isolated neutral Mn–Ru atom pair, most stable electronic state found within the spin-unrestricted approach
functional: scalar-relativistic r²SCAN
remark: spin-contaminated, so the true ground state's may differ
net number of unpaired spins (1.8 Å apart): 3
net number of unpaired spins (2 Å apart): 3

an isolated pair of neutral Ge and Rh atoms, lowest electronic state found, spin-unrestricted
functional: scalar-relativistic r²SCAN
net number of unpaired spins (0.3 Å apart): 1
net number of unpaired spins (0.35 Å apart): 1
net number of unpaired spins (0.4 Å apart): 1
net number of unpaired spins (0.45 Å apart): 1
net number of unpaired spins (0.5 Å apart): 3
net number of unpaired spins (0.6 Å apart): 1

isolated neutral Cl–Ge atom pair, most stable electronic state found within the spin-unrestricted approach
functional: scalar-relativistic CCSD(T)
remark: unlike r2SCAN's
net number of unpaired spins (0.5 Å apart): 1

isolated neutral As–Ag atom pair, most stable electronic state found within the spin-unrestricted approach
functional: scalar-relativistic r²SCAN
net number of unpaired spins (0.9 Å apart): 0.00
net number of unpaired spins (1 Å apart): 2
net number of unpaired spins (1.1 Å apart): 2
net number of unpaired spins (1.2 Å apart): 2
net number of unpaired spins (1.3 Å apart): 2
net number of unpaired spins (1.4 Å apart): 2

isolated neutral Mg–Ru atom pair, most stable electronic state found within the spin-unrestricted approach
functional: scalar-relativistic r²SCAN
remark: spin-contaminated, so the true ground state's may differ
net number of unpaired spins (0.6 Å apart): 0.00
net number of unpaired spins (0.7 Å apart): 0.00

an isolated pair of neutral Pt and Au atoms, lowest electronic state found, spin-unrestricted
functional: scalar-relativistic PBE0
remark: unlike r2SCAN's
net number of unpaired spins (1.3 Å apart): 3

isolated neutral B–Ca atom pair, most stable electronic state found within the spin-unrestricted approach
functional: scalar-relativistic r²SCAN
net number of unpaired spins (0.35 Å apart): 1
net number of unpaired spins (0.4 Å apart): 1
net number of unpaired spins (0.45 Å apart): 1
net number of unpaired spins (0.5 Å apart): 1
net number of unpaired spins (0.6 Å apart): 1
net number of unpaired spins (0.7 Å apart): 1

isolated neutral Y–Au atom pair, most stable electronic state found within the spin-unrestricted approach
functional: scalar-relativistic ωB97M-V
remark: unlike r2SCAN's
net number of unpaired spins (0.6 Å apart): 2

an isolated pair of neutral Al and As atoms, lowest electronic state found, spin-unrestricted
functional: scalar-relativistic PBE0
remark: unlike r2SCAN's
net number of unpaired spins (0.3 Å apart): 0.00

isolated neutral N–Al atom pair, most stable electronic state found within the spin-unrestricted approach
functional: scalar-relativistic CCSD(T)
remark: unlike r2SCAN's
net number of unpaired spins (0.125 Å apart): 2
net number of unpaired spins (1.5 Å apart): 0.00

neutral Kr atom interacting with a second neutral Kr atom in vacuum, most stable electronic state found within the spin-unrestricted approach
functional: scalar-relativistic MP2
remark: unlike r2SCAN's
net number of unpaired spins (1.2 Å apart): 0.00

isolated neutral Mg–W atom pair, most stable electronic state found within the spin-unrestricted approach
functional: scalar-relativistic r²SCAN
net number of unpaired spins (0.25 Å apart): 2
net number of unpaired spins (0.3 Å apart): 2
net number of unpaired spins (0.35 Å apart): 2
net number of unpaired spins (0.4 Å apart): 2
net number of unpaired spins (0.45 Å apart): 2
net number of unpaired spins (0.5 Å apart): 4

isolated neutral Cr–Kr atom pair, most stable electronic state found within the spin-unrestricted approach
functional: scalar-relativistic ωB97M-V
remark: unlike r2SCAN's
net number of unpaired spins (0.25 Å apart): 0.00
net number of unpaired spins (1.8 Å apart): 4
net number of unpaired spins (2 Å apart): 4

isolated neutral B–Hf atom pair, most stable electronic state found within the spin-unrestricted approach
functional: scalar-relativistic r²SCAN
net number of unpaired spins (1 Å apart): 1
net number of unpaired spins (1.1 Å apart): 1
net number of unpaired spins (1.2 Å apart): 1
net number of unpaired spins (1.3 Å apart): 1
net number of unpaired spins (1.4 Å apart): 1
net number of unpaired spins (1.5 Å apart): 1

isolated neutral Cu–Kr atom pair, most stable electronic state found within the spin-unrestricted approach
functional: scalar-relativistic r²SCAN
net number of unpaired spins (0.25 Å apart): 1
net number of unpaired spins (0.3 Å apart): 1
net number of unpaired spins (0.35 Å apart): 1
net number of unpaired spins (0.4 Å apart): 1
net number of unpaired spins (0.45 Å apart): 3
net number of unpaired spins (0.5 Å apart): 1

an isolated pair of neutral Kr and Te atoms, lowest electronic state found, spin-unrestricted
functional: scalar-relativistic r²SCAN
net number of unpaired spins (2.2 Å apart): 0.00
net number of unpaired spins (2.4 Å apart): 0.00
net number of unpaired spins (2.6 Å apart): 0.00
net number of unpaired spins (2.8 Å apart): 2
net number of unpaired spins (3 Å apart): 2
net number of unpaired spins (3.25 Å apart): 2

isolated neutral Mo–I atom pair, most stable electronic state found within the spin-unrestricted approach
functional: scalar-relativistic ωB97M-V
remark: unlike r2SCAN's
net number of unpaired spins (1.6 Å apart): 3
net number of unpaired spins (1.8 Å apart): 3

isolated neutral S–Te atom pair, most stable electronic state found within the spin-unrestricted approach
functional: scalar-relativistic LDA
remark: unlike r2SCAN's
net number of unpaired spins (0.3 Å apart): 0.00

isolated neutral Zr–Cs atom pair, most stable electronic state found within the spin-unrestricted approach
functional: scalar-relativistic MP2
remark: less sure, as one determinant describes the pair poorly; unlike r2SCAN's
net number of unpaired spins (2.6 Å apart): 3

an isolated pair of neutral Zn atoms, lowest electronic state found, spin-unrestricted
functional: scalar-relativistic LDA
remark: unlike r2SCAN's
net number of unpaired spins (0.45 Å apart): 0.00
net number of unpaired spins (1.3 Å apart): 0.00
net number of unpaired spins (1.4 Å apart): 0.00

isolated neutral Hf–Pt atom pair, most stable electronic state found within the spin-unrestricted approach
functional: scalar-relativistic LDA
remark: unlike r2SCAN's
net number of unpaired spins (0.45 Å apart): 0.00
net number of unpaired spins (1.4 Å apart): 0.00

isolated neutral Kr–Rh atom pair, most stable electronic state found within the spin-unrestricted approach
functional: scalar-relativistic MP2
remark: less sure, as one determinant describes the pair poorly; unlike r2SCAN's
net number of unpaired spins (2.6 Å apart): 1

isolated neutral Br–W atom pair, most stable electronic state found within the spin-unrestricted approach
functional: scalar-relativistic MP2
remark: unlike r2SCAN's
net number of unpaired spins (1.8 Å apart): 3

an isolated pair of neutral Ti and Co atoms, lowest electronic state found, spin-unrestricted
functional: scalar-relativistic r²SCAN
net number of unpaired spins (0.5 Å apart): 1
net number of unpaired spins (0.6 Å apart): 1
net number of unpaired spins (0.7 Å apart): 1
net number of unpaired spins (0.8 Å apart): 1
net number of unpaired spins (0.9 Å apart): 1
net number of unpaired spins (1 Å apart): 1

isolated neutral Si–Tl atom pair, most stable electronic state found within the spin-unrestricted approach
functional: scalar-relativistic r²SCAN
net number of unpaired spins (2 Å apart): 3
net number of unpaired spins (2.2 Å apart): 3
net number of unpaired spins (2.4 Å apart): 3

an isolated pair of neutral Cu and Rh atoms, lowest electronic state found, spin-unrestricted
functional: scalar-relativistic r²SCAN
net number of unpaired spins (0.8 Å apart): 0.00
net number of unpaired spins (0.9 Å apart): 0.00
net number of unpaired spins (1 Å apart): 0.00
net number of unpaired spins (1.1 Å apart): 0.00
net number of unpaired spins (1.2 Å apart): 0.00
net number of unpaired spins (1.3 Å apart): 0.00

isolated neutral Sc–Sn atom pair, most stable electronic state found within the spin-unrestricted approach
functional: scalar-relativistic LDA
remark: unlike r2SCAN's
net number of unpaired spins (0.45 Å apart): 1
net number of unpaired spins (0.5 Å apart): 1
net number of unpaired spins (0.6 Å apart): 1

isolated neutral O–Cr atom pair, most stable electronic state found within the spin-unrestricted approach
functional: scalar-relativistic LDA
remark: unlike r2SCAN's
net number of unpaired spins (0.125 Å apart): 0.00
net number of unpaired spins (0.15 Å apart): 0.00
net number of unpaired spins (0.6 Å apart): 0.00
net number of unpaired spins (1.2 Å apart): 2

isolated neutral Ar–Ge atom pair, most stable electronic state found within the spin-unrestricted approach
functional: scalar-relativistic r²SCAN
net number of unpaired spins (0.2 Å apart): 4
net number of unpaired spins (0.25 Å apart): 2
net number of unpaired spins (0.3 Å apart): 2
net number of unpaired spins (0.35 Å apart): 0.00
net number of unpaired spins (0.4 Å apart): 0.00
net number of unpaired spins (0.45 Å apart): 2

isolated neutral He–Co atom pair, most stable electronic state found within the spin-unrestricted approach
functional: scalar-relativistic ωB97M-V
remark: unlike r2SCAN's
net number of unpaired spins (1.4 Å apart): 1

isolated neutral Ar–K atom pair, most stable electronic state found within the spin-unrestricted approach
functional: scalar-relativistic Hartree-Fock
remark: unlike r2SCAN's
net number of unpaired spins (0.25 Å apart): 3
net number of unpaired spins (0.4 Å apart): 3
net number of unpaired spins (0.45 Å apart): 3
net number of unpaired spins (1 Å apart): 3

isolated neutral Ta–Bi atom pair, most stable electronic state found within the spin-unrestricted approach
functional: scalar-relativistic r²SCAN
net number of unpaired spins (2 Å apart): 2
net number of unpaired spins (2.2 Å apart): 2
net number of unpaired spins (2.4 Å apart): 2